DFT results

Q: What does DFT (LDA) give for TiTaRu2 (P4/mmm)?
A: The density of states within about 0.2 eV of the Fermi level is 0.785 states/eV per atom and the mean Fermi velocity is 3.456 10⁵ m/s.

Task: estimate the DFT (LDA) result for Li2BiVO6 (P4/m) (lattice fixed to that of Li2BiNbO6) (remark: doubtful).
Answer: density of states within about 0.2 eV of the Fermi level 0.176 states/eV per atom